Computed values

Crystal & Space group & Case & Theory & Remark & Quadrupole interaction constant eQV_zz/h for zirconium-91 [MHz] & Nuclear quadrupole coupling asymmetry η & Atomic spin population (Voronoi partitioning) [electrons] & l = 0 projected spin population in the atom's PAW sphere [electrons] & p contribution to the site's PAW-sphere spin magnetisation [electrons] & Atomic d spin population ρ$_{d}$ (PAW sphere) [electrons] \\
\hline
monoclinic ZrO2 & P21/c & interstitial O, charge -1, spin 1/2, about C1 symmetry, nucleus: Zr with 8 O at 2.08 to 2.33 Å, 2.11 Å from the atom with the most spin & hybrid DFT (HSE06) & this charge is never the stable one & 25.2 & 0.23 & -0.018 & -0.004 & -0.001 & -0.014 \\